DFT results

When Ga5AlSb3P3 [Cm] is calculated with PET-MAD-S 1.6 (machine-learned potential), the bulk modulus is 62 GPa.